Calculated properties

formula & symmetry & case & method & remark & result \\
\hline
hydrogenated amorphous SiCN with 39 atomic percent hydrogen (simulated as Si$_{36}$N$_{22}$C$_{28}$H$_{54}$) & - & reaction Si-H + H2S → Si-SH + H2 of one molecule with one Si-H bond, at one 1.5 Å bond picked for a low transition state, with the attacked Si bonded to 2 H, 1 N and 1 C, and the leaving H to 1 Si, before the molecule comes & r2SCAN+rVV10 & the glass is a bond-switching model & net Bader charge of the silicon atom under attack 2.79 e; net Bader charge on the departing H -0.68 e \\
bare Cu(111) & - & reaction C4H10N* + H2 → BuNH2 + H* at a full inhibitor layer of butylamine (bound by BuNH2 → C4H10N* + ½ H2; 6.1 per nm²), 1.48 nm² cell & r2SCAN+rVV10 & this method missed its lab check on layers' densities and losses & ΔE$_{r}$ for forming the adsorbed products from the non-interacting reactants -0.73 eV; reaction energy to the fully separated products, referenced to the separated reactants 0.27 eV; reaction energy from the separated reactants to the separated products, with the surface annealed 0.15 eV; E$_{des}$ of the gaseous product 1.00 eV \\
A15 Nb$_{3}$Ga & Pm$\bar{3}$n & r2SCAN structure & r2SCAN + Boltzmann transport with a constant mean free path & not checked against measurements; the lattice has imaginary phonons at 295 K in one or more functionals & transverse orbital magnetoresistance Δρ/ρ at Bλ = 100 T nm (averaged over three axes) 3.3 %; transverse orbital magnetoresistance Δρ/ρ at Bλ = 1000 T nm (averaged over three axes) 70 %; orbital Δρ/ρ (B ∥ I, three-axis average, Bℓ = 100 T nm) 1.1 %; orbital Δρ/ρ (B ∥ I, three-axis average, Bℓ = 1000 T nm) 11 % \\
dissociative electron attachment to gas-phase HCOOH yielding H⁻ and O$_{2}$CH & - & parent molecule: formic acid & PBE0-D3(BJ)//ωB97X-D3(BJ) & not checked against measurements & thermodynamic threshold energy at 0 K 3.96 eV \\
diamond cubic silicon & Fd$\bar{3}$m & substitutional Ir dopant (Ir$_\text{Si}$), in its lowest form at each charge & r2SCAN & - & isotropic elastic dipole in charge state +1 with the Fermi level at the VBM (positive for lattice expansion) -1.5 eV \\
NH$_{2}$⁻ formation from SnH$_{2}$(NH$_{2}$) by gas-phase DEA with loss of neutral SnH$_{2}$ & - & - & PBE0-D3(BJ)//ωB97X-D3(BJ) & not checked against measurements & thermodynamic threshold energy at 0 K 1.56 eV \\
Ta(CO)$_{2}$ adsorbed on the Al-terminated Al$_{3}$Ta(110) surface & - & - & optB88-vdW//rev-vdW-DF2 & the same calculation in rev-vdW-DF2 missed its lab check & formation energy taking Ta(s), CH$_{4}$(g), H$_{2}$O(g) and H$_{2}$(g) as the reference states 3.33 eV \\
CCHCHCCHO* fragmentation step giving CCHCHC* + HCO* on an Ir(111) slab & - & - & harmonic transition-state theory on rev-vdW-DF2 & this method missed its lab check on barriers & log10 of the forward rate constant in s⁻¹ at 200 °C 6.3; log10 of the forward rate constant in s⁻¹ at 300 °C 7.5; log10 of the forward rate constant in s⁻¹ at 400 °C 8.3; 300 °C reverse rate constant per site at unit coverages, log10(k/s⁻¹) 4.3 \\
the gas-phase dissociative electron attachment e⁻ + GeMe3(CH2tBu) → GeMe3 + CH2tBu⁻ & - & - & B2GP-PLYP-D3(BJ)//ωB97X-D3(BJ) & not checked against measurements & thermodynamic threshold energy at 0 K 3.27 eV \\
the gas-phase reaction Nb(OEt)5 + HF → NbF(OEt)4 + EtOH & - & - & transition-state theory on r2SCAN-D4//PBE0-D3(BJ) & not checked against measurements; the reactants first form a complex; a lower saddle may have been missed; the barrier from the reactants' complex may be much higher & log10 of the pseudo-first-order rate coefficient (s⁻¹) at 200 °C under 100 Pa of the co-reactant 6.6; log10 of the pseudo-first-order rate coefficient (s⁻¹) at 300 °C under 100 Pa of the co-reactant 5.8; log10 of the pseudo-first-order rate coefficient (s⁻¹) at 400 °C under 100 Pa of the co-reactant 5.3 \\
Zn-doped, O-deficient tetragonal ZrO$_{2}$ (P42/nmc) with Zn on 3.12% of cation sites and compensating vacancies on 1.56% of O sites & - & clamped to the polar phase's (001) plane at 0% biaxial strain, in its own lowest orientation, one quasi-random Zr31ZnO63 cell & HSE06 on r2SCAN+rVV10 geometries & not checked against measurements & theoretical E$_{g}$ (counting any defect levels) 5.54 eV \\
wurtzite AlN with Be on 4.17% of the cation sites and Si on 4.17% of the cation sites & - & stress-free, one quasi-random Al44Be2Si2N48 cell & r2SCAN+rVV10 & this method missed its lab check & ε$_{∞}$,⊥ 4.21; extraordinary component of the high-frequency dielectric tensor, E ∥ c 4.40 \\
amorphous gallium zinc oxide with an atomic Ga:Zn ratio of 1:5 & - & O atom (bonded to 1 Ga and 3 Zn; 3.20 Å from the defect) at an O vacancy holding one H (charge -1; as H on metal; the missing O was bonded to 1 Ga and 2 Zn; nearest metals Zn at 1.8 Å, Zn at 2.1 Å, Zn at 2.7 Å, Zn at 2.7 Å and Ga at 2.9 Å) & r2SCAN & such values missed their lab check; a learned potential made the glass; metals trap two of the electrons, and in HSE06 such forms are almost never as stable as charge +1 & ¹⁷O quadrupole coupling C_Q (eQV_zz/h) -3.33 MHz; quadrupole asymmetry parameter η 0.47 \\
the reaction HCO* → CO* + H* on W(110) & - & - & harmonic transition-state theory on rev-vdW-DF2 & this method missed its lab check on barriers & log10 of the forward rate constant in s⁻¹ at 200 °C 5.1; log10 of the forward rate constant in s⁻¹ at 300 °C 6.6; log10 of the forward rate constant in s⁻¹ at 400 °C 7.7; 300 °C reverse rate constant per site at unit coverages, log10(k/s⁻¹) 5.0 \\
rhodium & Fm$\bar{3}$m & Te replacing Rh at the coherent twin interface with (111) twin plane & r2SCAN & - & tellurium Bader net charge at the nearest site to the fault plane 0.44 e; shortest interatomic distance from Te at the site adjacent to the fault plane (closest site) 2.725 Å; net atomic charge of Te from Bader analysis, far from the fault 0.44 e; distance between Te and its closest neighboring atom, far from the fault 2.722 Å; V$_{rel}$ (far from the fault) 6.1 Å3 \\
a-Si$_{3}$N$_{4}$ surface bearing 4.3 NH$_{2}$ groups and 4.3 NH groups per nm² & - & (cyclopentadienyl)trimethoxohafnium adsorbed on a full inhibitor layer of acetic acid (bound by AcOH + NH2* → C2H3O2* + NH3; 4.3 per nm²), less one molecule per cell,, 1.16 nm² cell & transition-state theory on r2SCAN+rVV10 & not checked against measurements; one patch of a glass that a learned potential made; the slab has a lower form; with estimated vibrations & E$_{a}$(molecular desorption, 250 °C) in the Arrhenius rate law 0.90 eV; log10 A (s⁻¹), molecular desorption, 250 °C 18.3; decadic logarithm of the molecular desorption rate constant in s⁻¹ at 150 °C 7.6; decadic logarithm of the molecular desorption rate constant in s⁻¹ at 250 °C 9.7; decadic logarithm of the molecular desorption rate constant in s⁻¹ at 350 °C 11.1 \\
amorphous In-Ga oxide (In:Ga = 1:5) & - & Ga atom (bonded to 5 O at 1.89 to 2.10 Å), defect-free, quenched sample 1 & r2SCAN & such values missed their lab check; a learned potential made the glass & ⁷¹Ga quadrupole coupling C_Q (eQV_zz/h) 11.2 MHz; quadrupole asymmetry parameter η 0.84 \\
a single Cu adatom at a B step (with a triangular microfacet) of Co(0001) & - & - & transition-state theory on RPBE & the same calculation in r2SCAN+rVV10 missed its lab check on barriers; only a scale, as the barrier is under 3 kT & rate constant k(25 °C) per path for terrace hops 2.2e+11 s⁻¹; rate constant k(100 °C) per path for terrace hops 3.3e+11 s⁻¹; rate constant k(250 °C) per path for terrace hops 5.2e+11 s⁻¹; rate constant k(400 °C) per path for terrace hops 6.7e+11 s⁻¹ \\
compacted amorphous SiO$_{2}$ & - & one N2 molecule, at one cell's lowest site, centred 2.56 Å from the nearest atom of the undisturbed glass, closest contact N to O 2.74 Å, at rest & r2SCAN+rVV10 & the glass is a bond-switching model & harmonic vibrational frequency of the guest's highest mode with the glass atoms frozen 2490 cm-1; ω$_{harm}$ of the guest (2nd highest mode, fixed host) 200 cm-1; 3rd largest harmonic wavenumber of the guest species with the host immobilized 190 cm-1; 4th highest harmonic frequency of the guest (host atoms fixed) 170 cm-1; 5th highest harmonic frequency of the guest (host atoms fixed) 150 cm-1; 6th highest harmonic frequency of the guest (host atoms fixed) 70 cm-1 \\
isolated Na⁰–Au⁰ atom pair & - & lowest electronic state found, classical scattering by the repulsive part of the potential, by centre-of-mass energy & scalar-relativistic LDA & not checked against measurements & momentum-transfer cross section at 100 eV 3.74 Å²; momentum-transfer cross section at 300 eV 2.26 Å²; momentum-transfer cross section at 1000 eV 1.17 Å²; momentum-transfer cross section at 3000 eV 0.582 Å² \\
wurtzite aluminum nitride & - & Mn interstitial (Mn$_\text{i}$), charge +1 & PBEsol & - & Mn–N interatomic distance (3 closest N neighbours) 2.10 Å; Mn–N bond-stretching force constant (3 nearest N neighbours) 7.7 eV/Å²; Mn–Al interatomic distance (3 closest Al neighbours) 2.19 Å; Mn–Al bond-stretching force constant (3 nearest Al neighbours) 11.0 eV/Å²; Mn–N distance (4th to 6th nearest N atoms) 2.22 Å; bond-stretching force constant k between Mn and its 4th through 6th closest N atoms 3.1 eV/Å² \\
threefold-coordinated Ge with a dangling bond, bonded to two Ge and one Si, near the interface of SiO$_{2}$ on strain-relaxed Si$_{0.25}$Ge$_{0.75}$(001) & - & 0.5 Å into the Si0.25Ge0.75 from interface 2, total charge +1, reaction: Ge-H + H on an anion → bare Ge + H2 & r2SCAN & one path at one site in one model; the same calculation in HSE06 missed its lab check & initial state energy (E$_{IS}$) with respect to the isolated neutral DB, gaseous H$_{2}$ and a hole at the Si$_{0.25}$Ge$_{0.75}$ valence band edge 0.49 eV; transition state energy (E$_{TS}$) with respect to the isolated neutral DB, gaseous H$_{2}$ and a hole at the Si$_{0.25}$Ge$_{0.75}$ valence band edge 0.84 eV; product-state energy referenced to the neutral dangling bond alone, gaseous H$_{2}$ and a hole at the valence band edge of Si$_{0.25}$Ge$_{0.75}$ 0.49 eV \\
polar orthorhombic (Pca21) Hf$_{0.5}$Zr$_{0.5}$O$_{2}$ with Ce on 12.5% of the cation sites & - & stress-free, one quasi-random Hf14Zr14Ce4O64 cell, single domain, axis 1 the long one and 3 along the polarization as counted from fluorite & PBEsol & not checked against measurements & piezoelectric coefficient e$_{33}$ -1.53 C/m²; piezoelectric coefficient e$_{31}$ -1.33 C/m²; piezoelectric coefficient e$_{32}$ -1.45 C/m²; piezoelectric coefficient e$_{15}$ -0.15 C/m²; piezoelectric coefficient e$_{24}$ 0.72 C/m² \\
interstitial C at the metastable form of the coincidence interface of tetragonal MoSi2(110) with O-terminated α-quartz SiO2(0001) & - & one solute atom per 1.59 nm², matched at 9:7 surface cells, rotated by 19°, SiO2 strained by 4.4% and 4% & PBEsol & not checked against measurements; an idealized interface, with no sites tried inside the SiO2; the partner has distorted; the clean interface may be only metastable & lowest segregation energy relative to an interstitial site in bulk MoSi$_{2}$ (negative = favored) -4.15 eV \\
polar orthorhombic (Pca21) ZrO$_{2}$ with Ge on 6.25% of the cation sites & - & (111) film at -1% biaxial strain, one quasi-random Zr30Ge2O64 cell, uniform polarization reversal with oxygen crossing the cation planes, through Pbcm & HSE06 on r2SCAN+rVV10 geometries & - & theoretical E$_{g}$ (at the transition state) 5.18 eV \\
isolated F⁰–Re⁰ atom pair & - & lowest electronic state found, classical scattering by the repulsive part of the potential, by centre-of-mass energy & scalar-relativistic r2SCAN & not checked against measurements & momentum-transfer cross section at 100 eV 2.91 Å²; momentum-transfer cross section at 300 eV 1.82 Å²; momentum-transfer cross section at 1000 eV 0.980 Å²; momentum-transfer cross section at 3000 eV 0.485 Å² \\
the gas-phase reaction WF6 + Si(OSiH3)3 → WF5 + SiF(OSiH3)3 & - & second reactant: a molecular model of an E′ centre, which is a threefold Si with an unpaired electron; surface modeled: silica & transition-state theory with Eckart tunneling on PBE0-D3(BJ)//ωB97X-D3(BJ) & not checked against measurements; overstated, as the saddle lies below the reactants; strong spin-orbit coupling is left out & log10 k$_{HPL}$ at 100 °C (k in cm³/molecule/s) -12.1; log10 k$_{HPL}$ at 200 °C (k in cm³/molecule/s) -12.5; log10 k$_{HPL}$ at 300 °C (k in cm³/molecule/s) -12.7; log10 k$_{HPL}$ at 400 °C (k in cm³/molecule/s) -12.8 \\
wurtzite-structure AlN containing 8.33 at.% calcium and 8.33 at.% silicon relative to total cations & - & (0001) film at 0% biaxial strain, one quasi-random Al40Ca4Si4N48 cell & LDA & not checked against measurements & lattice parameter a 3.124 Å; c-axis lattice parameter 4.999 Å \\
non-crystalline InGaZnO$_{4}$ formed by cooling at 3 kelvin per picosecond & - & O atom (bonded to 3 Ga; 3.04 Å from the defect) at an O vacancy holding one H (charge +1; as H on metal; the missing O was bonded to 3 In; nearest metals In at 1.9 Å, In at 2.2 Å, In at 2.3 Å, Ga at 2.9 Å and Ga at 3.5 Å) & r2SCAN & not checked against measurements; a learned potential made the glass; without the cell's charged background, about 0.2 eV higher per unit of positive charge; with the core hole its sign may differ & initial-state O 1s core-level binding energy shift relative to the O average in the defect-free film 0.01 eV; ΔE$_{B}$(O 1s, initial state) with respect to the same site in the defect-free cell 0.19 eV \\
cyclo-CH$_{2}$CH$_{2}$CH$_{2}$CH$_{2}$CH$_{2}$CH$_{2}$CH$_{2}$CH adsorption structure on Ru(0001) & - & - & r2SCAN+rVV10//rev-vdW-DF2 & the same calculation in rev-vdW-DF2 missed its lab check & formation energy relative to CH$_{4}$(g) and H$_{2}$(g) 5.53 eV \\
Ru$_{9}$Zn$_{7}$Sb$_{8}$ & Fm$\bar{3}$m & r2SCAN structure & HSE06 + Boltzmann transport with a constant mean free path & not checked against measurements & transverse orbital magnetoresistance Δρ/ρ at Bλ = 100 T nm (averaged over three axes) 1.2 %; transverse orbital magnetoresistance Δρ/ρ at Bλ = 1000 T nm (averaged over three axes) 59 %; orbital Δρ/ρ (B ∥ I, three-axis average, Bℓ = 100 T nm) 1.1 %; orbital Δρ/ρ (B ∥ I, three-axis average, Bℓ = 1000 T nm) 35 % \\
Ni-doped m-ZrO$_{2}$ (P21/c), 3.12 cat% Ni, with 1.56% compensating O vacancies & - & stress-free, one quasi-random Zr31NiO63 cell & r2SCAN & not checked against measurements & smallest pseudocubic lattice constant 5.157 Å; intermediate edge length of the pseudocubic cell 5.208 Å; long-axis lattice parameter of the pseudocubic cell 5.338 Å \\